Calculated properties

formula, symmetry, method, result
ZrTiRu₂Rh₂Al₂, P4̄m2, HSE06 hybrid DFT, magnetic moment 0.00 Bohr magnetons per atom
Rb₂In₂TeS₃, C2/c, HSE06 hybrid DFT, calculated smallest valence-to-conduction band separation at the same k-point 2.72 eV